Computed values

formula & space group & system & method & calculated smallest valence-to-conduction band gap at the same k-point [eV] \\
\hline
Li$_{2}$PbGeS$_{4}$ & I$\bar{4}$2m, No. 121 & - & HSE06 & 3.125 \\
InAl$_{2}$P$_{3}$ & Pmn2$_{1}$, No. 31 & - & PBEsol0 & 2.485 \\
Zr$_{2}$S$_{4}$Br$_{3}$Cl & P1, No. 1 & - & LDA & 1.320 \\
Al3 Ga1 In1 P5 & Imm2 & -0.5% isotropic strain within the (001) plane & HISS & 2.633 \\